DFT results

Crystal  Symmetry  Case  Method  Result
ZrCoZn  P-62m  -  DFT-r2SCAN  lattice constant a 6.866 Å; lattice constant c 3.343 Å; density 7.867 g/cm³; mean distance to the nearest neighbour 2.548 Å; shortest distance between two atoms 2.436 Å
InCr<sub>3</sub>VTe<sub>8</sub>  R3m  -  DFT-r2SCAN  lattice constant a 8.119 Å; lattice constant c 19.63 Å
Li<sub>2</sub>CaI<sub>4</sub>  C2/m  -  DFT-HSE06  lattice constant a 14.97 Å; lattice constant b 4.622 Å; lattice constant c 7.772 Å; density 3.559 g/cm³; mean distance to the nearest neighbour 2.802 Å; β of the conventional cell 103.1 °
YScO<sub>4</sub>  Cm  -  DFT-r2SCAN  lattice constant a 6.700 Å; lattice constant b 3.562 Å; lattice constant c 5.955 Å; density 4.650 g/cm³; mean distance to the nearest neighbour 1.928 Å; mean distance from Y to its 7 nearest neighbours 2.296 Å
ordered Ga<sub>0.25</sub>Al<sub>0.75</sub>Sb  Pmm2  -  DFT-r2SCAN  lattice constant a 4.361 Å; lattice constant b 8.722 Å; lattice constant c 6.166 Å
YIrGa  Pnma  Ti<sub>Y</sub>, 1 in every 8 substituted  DFT-r2SCAN  lattice constant a 6.722 Å; lattice constant b 4.315 Å; lattice constant c 7.661 Å; mean distance from the doped site to its 16 nearest neighbours 3.169 Å; change in volume per atom -2.261 %
FeCu<sub>4</sub>S<sub>4</sub>  I-42m  Sn<sub>Fe</sub>, 1 in every 4 substituted  DFT-r2SCAN  lattice constant a 5.365 Å; lattice constant c 10.71 Å; mean distance from the doped site to its 4 nearest neighbours 2.449 Å; change in volume per atom 2.893 %
Ba<sub>2</sub>CoAgN  P4/mmm  Zn<sub>Co</sub>, 1 in every 6 substituted  DFT-r2SCAN  lattice constant a 5.813 Å; lattice constant c 3.563 Å; mean distance from the doped site to its 2 nearest neighbours 1.878 Å; change in volume per atom 1.593 %
ZrMoO<sub>5</sub>  C2/c  N<sub>O</sub> (site 2 of 3), with 10% nitrogen  DFT-r2SCAN  lattice constant a 7.766 Å; lattice constant b 8.950 Å; lattice constant c 7.864 Å; mean distance from the doped site to its nearest neighbour 1.788 Å; change in volume per atom 7.034 %
PbPdF4  I4/mcm  Cu substituting for Pd, 1 in 4  DFT-r2SCAN  lattice constant a 5.862 Å; lattice constant c 10.76 Å; mean distance from the doped site to its 4 nearest neighbours 1.901 Å; change in volume per atom -1.417 %
rhombohedral Bi2Se3  R-3m  Sc substituting for Bi, 1 in 14  r2SCAN+rVV10  lattice constant a 4.125 Å; lattice constant c 29.28 Å; mean distance from the doped site to its 6 nearest neighbours 2.757 Å; change in volume per atom -0.971 %
ZrFeCoIn  F-43m  Ta<sub>Zr</sub>, with 25% tantalum  DFT-r2SCAN  lattice constant a 6.185 Å; mean distance from the doped site to its 8 nearest neighbours 2.615 Å; change in volume per atom -1.531 %
ZnAl2Se4  P-42m  Cu substituting for Zn, 1 in 8  DFT-r2SCAN  lattice constant a 5.433 Å; lattice constant c 5.664 Å; mean distance from the doped site to its 4 nearest neighbours 2.419 Å; change in volume per atom -0.186 %
Al<sub>7</sub>As<sub>5</sub>Sb<sub>2</sub>  I-4m2  Se<sub>Sb</sub>, 1 in every 4 substituted  DFT-r2SCAN  lattice constant a 4.085 Å; lattice constant c 40.66 Å; mean distance from the doped site to its 4 nearest neighbours 2.562 Å; change in volume per atom -1.696 %
RhNiGe  F-43m  -  DFT-r2SCAN  lattice constant a 5.560 Å; density 9.052 g/cm³; mean distance to the nearest neighbour 2.408 Å; mean distance from Ni to its 4 nearest neighbours 2.408 Å
hexagonal ditungsten trinitride  -  C<sub>N</sub> (3-fold site), 1 in every 24 substituted  r2SCAN+rVV10  lattice constant a 2.894 Å; lattice constant c 15.36 Å; mean distance from the doped site to its 3 nearest neighbours 2.026 Å; change in volume per atom 0.202 %